Simulation summary

Mn substituting for Al at the (211) twin boundary in θ-CuAl2, 1.36 solute atoms per nm² by DFT-PBEsol (remark: not checked against measurements; may include another fault beside the boundary) => segregation energy at the most favourable site relative to the corresponding bulk CuAl2 site, negative if bound -0.47 eV